Compound  Symmetry  Functional  Calculated band gap [eV]
MgZnHgTe3  #44  PBE0@PBE  2.12